Calculated properties

1. aqueous conversion of [CoCl2(H2O)4] (octahedral, quartet) to [CoCl2(H2O)3] (trigonal bipyramidal, quartet), mass-balanced with liquid-phase water: PBE0-D3(BJ)/SMD//B3LYP-D4 with no outer waters (remark: not checked against measurements) standard Gibbs energy change at 25 °C -7.5 kJ mol⁻¹
2. aqueous conversion of [Cu(OH)3(H2O)] (square planar, singlet) to [CuO(OH)(H2O)3] (square pyramidal, triplet), mass-balanced with liquid-phase water: ωB97M-V/SMD//B3LYP-D4 with no outer waters (remark: not checked against measurements) standard Gibbs energy change at 25 °C 24.8 kJ mol⁻¹
3. aqueous conversion of [Ru(HO2)(OH)3(H2O)2] (octahedral, triplet, ligand bound by 1 O, protonated at O) to [Ru(HO2)(OH)3(H2O)] (trigonal bipyramidal, singlet, ligand bound by 1 O, protonated at O), balanced by liquid water; ligand, in any protonation state: peroxide: PBE0-D3(BJ)/SMD//B3LYP-D4 with no outer waters (remark: not checked against measurements) standard Gibbs energy change at 25 °C -2.2 kJ mol⁻¹
4. the aqueous conversion of [Ti(C2H7O7P2)(OH)(H2O)3]²⁺ (octahedral, singlet, ligand bound by 2 phosphoryl O, protonated at alcohol O and phosphoryl O ×3) to [Ti(C2H6O7P2)(H2O)5]²⁺ (pentagonal bipyramidal, singlet, ligand bound by 2 phosphoryl O, protonated at alcohol O and phosphoryl O ×2), balanced by liquid water; ligand, in any protonation state: 1-hydroxyethane-1,1-diphosphonate: LC-ωPBE-D3(BJ)/SMD//B3LYP-D4 with no outer waters (remark: not checked against measurements) standard Gibbs energy change at 25 °C 54.3 kJ mol⁻¹